First-principles data

Sr4CoPd3As4 [P63/mmc] by PBEsol → magnetic moment per atom 0.2 μB per atom
Sr3Nb2O8 [R-3m] by r²SCANh → formation enthalpy -3.1 eV atom⁻¹
cesium hexafluoroplatinate(IV) (Cs2PtF6) [P-3m1] by r2SCAN → bulk elastic modulus 25 GPa
Sr2Zn4Mn2As2Te5 [I-4m2] by r²SCAN+rVV10 → formation enthalpy -0.8 eV atom⁻¹
Ag3GaI4 [P1] by r²SCAN+rVV10 → formation enthalpy -0.3 eV atom⁻¹
LuZrCo2 [Fm-3m] by r2SCAN → volume per atom 17 A^3/atom
Cu5Al3Cr2O10 [C2/m] by r²SCAN+U → density ρ 5.33 g/cm3, ΔE vs. competing phases 7 meV atom⁻¹
Hg3Cd4Te6I2 [P3m1] by r2SCAN → magnetic moment per atom 0.0 μB per atom
zirconia (ZrO2) [P21/m] by r2SCAN → density ρ 5.77 g/cm3, atomization energy per atom 7.51 eV atom⁻¹; vs experimental value: ZrO2 (phase not stated): density = 5.89 g/cm³, cohesive energy = 7.7 eV per atom (heat of atomization, solid oxide)
Co2In2Si3 [P3m1] by r2SCAN → volume per atom 16 A^3/atom
Na2WTcO6 [P21/c] by r²SCAN+U → calculated direct band gap 0.62 eV
Ca5La3Ni2Ti4N12 [Amm2] by r2SCAN → volume per atom 15 A^3/atom
CuAu2O4 [Cmmm] by r2SCAN → volume per atom 14 A^3/atom
BiAlSe2F4 [P3] by r²SCAN+rVV10 → volume per atom 19 A^3/atom
Hg3BeS4 [P63mc] by r²SCAN+rVV10 → magnetic moment per atom 0.0 μB per atom
silver indium sulfide (AgInS2) [R-3m] by HSE06 → calculated bandgap 0.9 eV; vs experimental value: AgInS2 (phase not stated): band gap = 1.9 eV
SrSn2Se5 [P21/m] by r2SCAN → volume per atom 29 A^3/atom
CuNi3O6 [Cmmm] by r2SCAN → formation enthalpy -0.9 eV atom⁻¹
CrNb2O6 [P42/mnm] by a study of an altermagnet's splitting in HSE06 (with r²SCAN's k-mesh correction) (remark: from a coarse k-mesh) → mean AM spin splitting at the HSE06 level 0.309 eV
Ga2TiS5 [P3m1] by r²SCAN+rVV10 → formation enthalpy -1.0 eV atom⁻¹
NaCaNi2N2 [P42/nnm] by r2SCAN → bulk elastic modulus 99 GPa
Ti2BC (101) surface [Cmcm] by r2SCAN → work function φ 4.2 eV
BiMnRhSe4 [P21/c] by r²SCAN+rVV10 → density ρ 7.38 g/cm3, ΔE vs. competing phases 72 meV atom⁻¹, atomization energy per atom 3.78 eV atom⁻¹
MgV3Si2O8 [Cmcm] by r²SCAN+U → volume per atom 10 A^3/atom